crystal	space group	functional	calculated electronic band gap [eV]
Tl<sub>2</sub>CdGeS<sub>4</sub>	I-42m, tetragonal	evGW0@PBEsol	1.86
AuBiF<sub>4</sub>	I4<sub>1</sub>/amd, tetragonal	AK13	2.69